Q: What does r2SCAN meta-GGA give for AlHf2Si [Amm2, no. 38]?
A: The C11 is 244 GPa, the C12 is 117 GPa, the C13 is 68.0 GPa, the C22 is 173 GPa, the C23 is 95.1 GPa and the C33 is 289 GPa.

Task: estimate the r²SCAN+rVV10 result for HgUI6 [P-1].
Answer: mdh* 5.5 m0, effective valence band density of states (300 K) 3.2e+20 cm⁻³, splitting between the top valence band and the next same-spin band 0.00 eV and absolute energy difference between the majority- and minority-spin VBMs 0.42 eV